Computed values

When gaseous IrH(CO)4 (name: tetracarbonylhydridoiridium) is calculated with ωB97X-D3(BJ), the θ_max(C–Ir–H) is 180 °.